DFT results

PBEsol gives the (11-20) surface of ScGaN2 (P3m1) (5.0 Å film) a surface energy of 1.6 J/m². SevenNet-l3i5 (machine-learned potential) predicts that the (1 0 0) surface of Ga₂InAs₃ (Imm2, orthorhombic) (film thickness 6.1 Å) has a surface energy of 0.5 J/m². PBE predicts that the (0 1 0) surface of AlScLuN₃ (Imm2, orthorhombic) (film thickness 9.0 Å) (remark: doubtful: it includes the strain energy of another functional's geometry) has a surface energy of 0.9 J/m². PET-MAD-S 1.6 (machine-learned potential) gives the (0 1 0) surface of SnSiO₄ (Cmmm, orthorhombic) (film thickness 9.8 Å) a surface energy of 1.5 J/m².